* Ca3Bi2Sb (space group P63/mcm), (10-10) surface, 7.2 Å film: vdW-DF-cx (remark: doubtful: it includes the strain energy of another functional's geometry) specific surface energy 0.8 J/m^2
* GaAl2BN4 (space group I-4), (100) surface, 8.5 Å film: HSE06 hybrid DFT (remark: doubtful: it includes the strain energy of another functional's geometry) specific surface energy 5.1 J/m^2
* rhombohedral Cd$_{5}$S$_{3}$Te$_{2}$(11$\bar{2}$0) slab (space group R3m), 8.6 Å thick film: PET-MAD-S 1.6 (machine-learned potential) specific surface energy 0.3 J/m^2
* tetragonal K2RuCl4Br2 (space group I4/mmm, tetragonal), (101) slab, 11.4-Å-thick slab: GGA-PBEsol specific surface energy 0.1 J/m^2